Calculated properties

At the DFT (r2SCAN) level, planar-constrained hexagonal h-AlN with 16.7% of the cations replaced by La (+3% biaxial strain relative to the wurtzite phase's (0001) plane, one Al40La8N48 SQS cell) (remark: not checked against measurements) shows an energy relative to the wurtzite film of 301.1 meV per formula unit.

At the PBE0-D3(BJ) on r2SCAN+rVV10 geometries level, the reaction Ga-O + HF → Ga-F + H-O of one molecule with one Ga-O bond in vitreous InGaZnO4 (for one 2 Å Ga–O bond chosen for a low-energy transition state, attacked Ga bonded to 5 O, leaving O bonded to 2 Ga and 2 In at 93°, 100° and 121° to that bond) (remark: the same calculation in r2SCAN+rVV10 missed its lab check on reaction energies; a learned potential made the glass; other bonds change too; the search is unsure in glasses with a metal; the molecule splits at another bond first; the attacked bond doesn't fully break) shows a reaction energy (from the free gas and the empty glass, negative if favourable) of -0.91 eV.